compound, system, functional, remark, result
amorphous In-Zn oxide (In:Zn = 1:2), "Zn atom (bonded to 4 O; 3.01 Å from the defect) at an O vacancy (charge +2; the missing O was bonded to 1 In and 3 Zn; nearest metals Zn at 2.3 Å, In at 2.4 Å, Zn at 2.8 Å, Zn at 2.9 Å and Zn at 3.0 Å)", r2SCAN, "not checked against measurements; a learned potential made the glass; without the cell's charged background, about 0.2 eV higher per unit of positive charge; with the core hole its sign may differ", initial-state ΔBE(Zn 1s) vs. the Zn mean in the defect-free film 0.80 eV; defect-induced initial-state shift in the Zn 1s binding energy of the same atom 0.57 eV
amorphous gallium-zinc oxide (1:2 Ga:Zn), "Zn atom (bonded to 4 O; 2.61 Å from the defect) at an O vacancy (charge +2; the missing O was bonded to 1 Ga and 2 Zn; nearest metals Ga at 1.9 Å, Zn at 2.6 Å, Zn at 3.0 Å, Ga at 3.0 Å and Zn at 3.6 Å)", r2SCAN, "not checked against measurements; a learned potential made the glass; without the cell's charged background, about 0.2 eV higher per unit of positive charge; with the core hole its sign may differ", initial-state ΔBE(Zn 1s) vs. the Zn mean in the defect-free film -0.41 eV; defect-induced initial-state shift in the Zn 1s binding energy of the same atom -0.04 eV
amorphous indium-zinc oxide (2:1 In:Zn), "Zn atom (bonded to 3 O; to 4 O without the defect; 2.14 Å from the defect) at an O vacancy (charge +2; the missing O was bonded to 3 In and 1 Zn; nearest metals Zn at 2.1 Å, In at 2.4 Å, In at 2.5 Å, In at 3.0 Å and Zn at 3.7 Å)", r2SCAN, "not checked against measurements; a learned potential made the glass; includes a lasting rearrangement of the glass; without the cell's charged background, about 0.2 eV higher per unit of positive charge; with the core hole its sign may differ", initial-state ΔBE(Zn 1s) vs. the Zn mean in the defect-free film 0.96 eV; defect-induced initial-state shift in the Zn 1s binding energy of the same atom 0.43 eV
amorphous gallium-zinc oxide (1:5 Ga:Zn), "Zn atom (with a share of the trapped electrons; neighbours O at 1.95 and 2.13 Å; H at 1.64 Å; nearest metal Zn at 2.40 Å; 1.6 Å from the defect) at an O vacancy holding one H (charge -1; as H on metal; the missing O was bonded to 1 Ga and 3 Zn; nearest metals Zn at 1.6 Å, Zn at 2.2 Å, Zn at 2.2 Å, Ga at 2.3 Å and Zn at 3.3 Å)", r2SCAN, "not checked against measurements; a learned potential made the glass; it may ionize in a larger cell; metals trap two of the electrons, and in HSE06 such forms are almost never as stable as charge +1; without the cell's charged background, about 0.2 eV higher per unit of positive charge; with the core hole its sign may differ", initial-state ΔBE(Zn 1s) vs. the Zn mean in the defect-free film 1.07 eV; defect-induced initial-state shift in the Zn 1s binding energy of the same atom 1.04 eV
amorphous gallium-zinc oxide (2:1 Ga:Zn), "Zn atom (bonded to 4 O; to 5 O without the defect; 2.11 Å from the defect) at an O vacancy (charge +2; the missing O was bonded to 2 Ga and 1 Zn; nearest metals Ga at 2.1 Å, Zn at 2.1 Å, Ga at 2.5 Å, Zn at 2.8 Å and Ga at 3.1 Å)", r2SCAN, "not checked against measurements; a learned potential made the glass; includes a lasting rearrangement of the glass; without the cell's charged background, about 0.2 eV higher per unit of positive charge; with the core hole its sign may differ", initial-state ΔBE(Zn 1s) vs. the Zn mean in the defect-free film 0.45 eV; defect-induced initial-state shift in the Zn 1s binding energy of the same atom 0.26 eV
amorphous InGaZnO4, "Zn atom (bonded to 4 O; 3.81 Å from the defect) at an O vacancy holding one H (charge -1; as H on metal; the missing O was bonded to 2 Ga and 1 Zn; nearest metals Ga at 1.4 Å, Zn at 1.9 Å, Ga at 2.3 Å, Ga at 3.0 Å and Zn at 3.4 Å)", r2SCAN, "not checked against measurements; a learned potential made the glass; it may ionize in a larger cell; metals trap two of the electrons, and in HSE06 such forms are almost never as stable as charge +1; without the cell's charged background, about 0.2 eV higher per unit of positive charge; with the core hole its sign may differ", initial-state ΔBE(Zn 1s) vs. the Zn mean in the defect-free film -0.07 eV; defect-induced initial-state shift in the Zn 1s binding energy of the same atom -0.24 eV
"In-Ga-Zn oxide (amorphous, 1:4:1 metal atomic ratio)", "Zn atom (bonded to 5 O; 3.68 Å from the defect) at an O vacancy holding one H (charge -1; as H on metal; the missing O was bonded to 3 Ga and 1 Zn; nearest metals Ga at 1.5 Å, Ga at 1.8 Å, Zn at 2.2 Å, Ga at 2.4 Å and Zn at 3.4 Å)", r2SCAN, "not checked against measurements; a learned potential made the glass; it may ionize in a larger cell; metals trap two of the electrons, and in HSE06 such forms are almost never as stable as charge +1; without the cell's charged background, about 0.2 eV higher per unit of positive charge; with the core hole its sign may differ", initial-state ΔBE(Zn 1s) vs. the Zn mean in the defect-free film -0.59 eV; defect-induced initial-state shift in the Zn 1s binding energy of the same atom -0.18 eV
amorphous indium-zinc oxide (1:5 In:Zn), "Zn atom (bonded to 4 O; 3.40 Å from the defect) at interstitial H (charge -1; as a hydroxyl; nearest metals Zn at 2.4 Å, Zn at 2.4 Å, Zn at 2.7 Å, Zn at 2.7 Å and Zn at 3.0 Å)", r2SCAN, "not checked against measurements; a learned potential made the glass; it may ionize in a larger cell; metals trap two of the electrons, and in HSE06 such forms are almost never as stable as charge +1; includes a lasting rearrangement of the glass; without the cell's charged background, about 0.2 eV higher per unit of positive charge; with the core hole its sign may differ", initial-state ΔBE(Zn 1s) vs. the Zn mean in the defect-free film -0.05 eV; defect-induced initial-state shift in the Zn 1s binding energy of the same atom 0.23 eV
"In-Ga-Zn oxide (amorphous, 1:2:1 metal atomic ratio)", "Zn atom (bonded to 4 O; 3.73 Å from the defect) at an O vacancy (charge +2; the missing O was bonded to 2 Ga and 2 Zn; nearest metals Ga at 2.1 Å, Zn at 2.2 Å, Zn at 2.5 Å, Ga at 2.6 Å and Ga at 3.4 Å)", r2SCAN, "not checked against measurements; a learned potential made the glass; without the cell's charged background, about 0.2 eV higher per unit of positive charge; with the core hole its sign may differ", initial-state ΔBE(Zn 1s) vs. the Zn mean in the defect-free film 0.45 eV; defect-induced initial-state shift in the Zn 1s binding energy of the same atom 0.03 eV
amorphous indium-zinc oxide (1:3 In:Zn), "Zn atom (neighbours O at 1.96, 2.05 and 2.08 Å; H at 1.75 Å; nearest metal Zn at 2.86 Å; 1.75 Å from the defect) at an O vacancy holding two H (charge 0; as two H on metals; the missing O was bonded to 3 In and 1 Zn; nearest metals In at 1.7 Å, Zn at 2.3 Å, In at 2.4 Å, In at 2.7 Å and In at 3.6 Å)", r2SCAN, not checked against measurements; a learned potential made the glass; with the core hole its sign may differ, initial-state ΔBE(Zn 1s) vs. the Zn mean in the defect-free film 0.36 eV; defect-induced initial-state shift in the Zn 1s binding energy of the same atom 0.15 eV
amorphous indium-zinc oxide (1:1 In:Zn), "Zn atom (bonded to 4 O; 3.77 Å from the defect) at an O vacancy (charge 0; the missing O was bonded to 3 In; nearest metals In at 2.0 Å, In at 2.3 Å, In at 2.6 Å, Zn at 3.2 Å and Zn at 3.3 Å)", r2SCAN, not checked against measurements; a learned potential made the glass; it may ionize in a larger cell; with the core hole its sign may differ, initial-state ΔBE(Zn 1s) vs. the Zn mean in the defect-free film 0.17 eV; defect-induced initial-state shift in the Zn 1s binding energy of the same atom 0.00 eV
"In-Ga-Zn oxide (amorphous, 4:1:1 metal atomic ratio)", "Zn atom (neighbours O at 2.00, 2.02, 2.08, 2.12 and 2.13 Å; nearest metal In at 3.02 Å), defect-free, quenched sample 7", r2SCAN, not checked against measurements; a learned potential made the glass, initial-state ΔBE(Zn 1s) vs. the Zn mean in the defect-free film -0.39 eV
"In-Ga-Zn oxide (amorphous, 1:1:2 metal atomic ratio)", "Zn atom (bonded to 4 O; 3.67 Å from the defect) at an O vacancy (charge +2; the missing O was bonded to 1 Ga and 3 Zn; nearest metals Zn at 1.7 Å, Zn at 2.4 Å, Ga at 2.4 Å, Zn at 3.0 Å and Ga at 3.3 Å)", r2SCAN, "not checked against measurements; a learned potential made the glass; includes a lasting rearrangement of the glass; without the cell's charged background, about 0.2 eV higher per unit of positive charge; with the core hole its sign may differ", initial-state ΔBE(Zn 1s) vs. the Zn mean in the defect-free film -0.27 eV; defect-induced initial-state shift in the Zn 1s binding energy of the same atom 0.07 eV
amorphous indium-zinc oxide (5:1 In:Zn), "Zn atom (bonded to 5 O; 2.88 Å from the defect) at an O vacancy (charge 0; the missing O was bonded to 3 In; nearest metals In at 1.5 Å, In at 1.9 Å, In at 2.7 Å, In at 2.8 Å and Zn at 2.9 Å)", r2SCAN, not checked against measurements; a learned potential made the glass; with the core hole its sign may differ, initial-state ΔBE(Zn 1s) vs. the Zn mean in the defect-free film 0.11 eV; defect-induced initial-state shift in the Zn 1s binding energy of the same atom 0.15 eV
amorphous Ga-Zn oxide (Ga:Zn = 5:1), "Zn atom (neighbours O at 1.88, 1.91 and 2.03 Å; nearest metal Ga at 3.14 Å; 2.59 Å from the defect) at an O vacancy (charge +2; the missing O was bonded to 2 Ga and 1 Zn; nearest metals Ga at 2.1 Å, Ga at 2.5 Å, Zn at 2.6 Å, Ga at 2.9 Å and Ga at 3.3 Å)", r2SCAN, "not checked against measurements; a learned potential made the glass; includes a lasting rearrangement of the glass; without the cell's charged background, about 0.2 eV higher per unit of positive charge; with the core hole its sign may differ", initial-state ΔBE(Zn 1s) vs. the Zn mean in the defect-free film 0.81 eV; defect-induced initial-state shift in the Zn 1s binding energy of the same atom 0.54 eV
amorphous In-Ga-Zn oxide (In:Ga:Zn = 2:1:2), "Zn atom (bonded to 5 O; 2.79 Å from the defect) at an O vacancy (charge +2; the missing O was bonded to 1 In, 1 Ga and 2 Zn; nearest metals Ga at 2.1 Å, Zn at 2.4 Å, In at 2.6 Å, Zn at 2.8 Å and In at 3.1 Å)", r2SCAN, "not checked against measurements; a learned potential made the glass; includes a lasting rearrangement of the glass; without the cell's charged background, about 0.2 eV higher per unit of positive charge; with the core hole its sign may differ", initial-state ΔBE(Zn 1s) vs. the Zn mean in the defect-free film -0.09 eV; defect-induced initial-state shift in the Zn 1s binding energy of the same atom 0.17 eV
"In-Ga-Zn oxide (amorphous, 3:2:1 metal atomic ratio)", "Zn atom (bonded to 4 O; 3.44 Å from the defect) at interstitial H (charge +1; as a hydroxyl; nearest metals In at 2.4 Å, In at 2.6 Å, Ga at 3.0 Å, In at 3.1 Å and In at 3.3 Å)", r2SCAN, "not checked against measurements; a learned potential made the glass; without the cell's charged background, about 0.2 eV higher per unit of positive charge; with the core hole its sign may differ", initial-state ΔBE(Zn 1s) vs. the Zn mean in the defect-free film 0.19 eV; defect-induced initial-state shift in the Zn 1s binding energy of the same atom 0.02 eV
"In-Ga-Zn oxide (amorphous, 1:3:6 metal atomic ratio)", "Zn atom (neighbours O at 1.96, 1.98 and 2.05 Å; H at 1.58 Å; nearest metal Zn at 2.87 Å; 1.58 Å from the defect) at interstitial H (charge -1; as H on metal; nearest metals Zn at 1.6 Å, In at 2.2 Å, Zn at 2.6 Å, Ga at 2.7 Å and Ga at 3.1 Å)", r2SCAN, "not checked against measurements; a learned potential made the glass; usually not the lowest form at this charge; includes a lasting rearrangement of the glass; without the cell's charged background, about 0.2 eV higher per unit of positive charge; with the core hole its sign may differ", initial-state ΔBE(Zn 1s) vs. the Zn mean in the defect-free film 0.47 eV; defect-induced initial-state shift in the Zn 1s binding energy of the same atom 0.15 eV
amorphous In-Ga-Zn oxide (In:Ga:Zn = 5:1:6), "Zn atom (bonded to 5 O; to 4 O without the defect; 3.63 Å from the defect) at an O vacancy with one H 2.5 Å away (charge -1; as H on metal; the missing O was bonded to 2 In and 2 Zn; the metals nearest to the vacant site are In at 1.6 Å, In at 1.9 Å, In at 2.5 Å, Zn at 2.5 Å and Zn at 2.8 Å)", r2SCAN, "not checked against measurements; a learned potential made the glass; it may ionize in a larger cell; metals trap two of the electrons, and in HSE06 such forms are almost never as stable as charge +1; includes a lasting rearrangement of the glass; without the cell's charged background, about 0.2 eV higher per unit of positive charge; with the core hole its sign may differ", initial-state ΔBE(Zn 1s) vs. the Zn mean in the defect-free film 0.00 eV; defect-induced initial-state shift in the Zn 1s binding energy of the same atom -0.54 eV
amorphous In-Ga-Zn oxide (In:Ga:Zn = 2:1:3), "Zn atom (bonded to 3 O; 3.08 Å from the defect) at interstitial H (charge +1; as a hydroxyl; nearest metals Zn at 2.4 Å, Zn at 2.4 Å, In at 2.5 Å, In at 2.6 Å and In at 2.7 Å)", r2SCAN, "not checked against measurements; a learned potential made the glass; without the cell's charged background, about 0.2 eV higher per unit of positive charge; with the core hole its sign may differ", initial-state ΔBE(Zn 1s) vs. the Zn mean in the defect-free film 0.72 eV; defect-induced initial-state shift in the Zn 1s binding energy of the same atom -0.02 eV
"In-Ga-Zn oxide (amorphous, 5:1:3 metal atomic ratio)", "Zn atom (bonded to 3 O and 1 H; to 4 O without the defect; 1.84 Å from the defect) at an O vacancy with one H 3.0 Å away (charge -1; as H on metal; the missing O was bonded to 1 Ga and 2 Zn; the metals nearest to the vacant site are Ga at 1.6 Å, Zn at 1.7 Å, Zn at 2.0 Å, Zn at 3.0 Å and Zn at 3.2 Å)", r2SCAN, "not checked against measurements; a learned potential made the glass; it may ionize in a larger cell; metals trap two of the electrons, and in HSE06 such forms are almost never as stable as charge +1; without the cell's charged background, about 0.2 eV higher per unit of positive charge; with the core hole its sign may differ", initial-state ΔBE(Zn 1s) vs. the Zn mean in the defect-free film 0.53 eV; defect-induced initial-state shift in the Zn 1s binding energy of the same atom 0.68 eV
amorphous gallium-zinc oxide (1:1 Ga:Zn), "Zn atom (with a share of the trapped electrons; neighbours O at 2.03, 2.08 and 2.09 Å; nearest metal Ga at 2.50 Å; 1.66 Å from the defect) at an O vacancy holding one H (charge -1; as H on metal; the missing O was bonded to 2 Ga and 1 Zn; nearest metals Zn at 1.7 Å, Ga at 1.7 Å, Ga at 2.1 Å, Zn at 3.4 Å and Ga at 3.5 Å)", r2SCAN, "not checked against measurements; a learned potential made the glass; metals trap two of the electrons; without the cell's charged background, about 0.2 eV higher per unit of positive charge; with the core hole its sign may differ", initial-state ΔBE(Zn 1s) vs. the Zn mean in the defect-free film 0.57 eV; defect-induced initial-state shift in the Zn 1s binding energy of the same atom 0.34 eV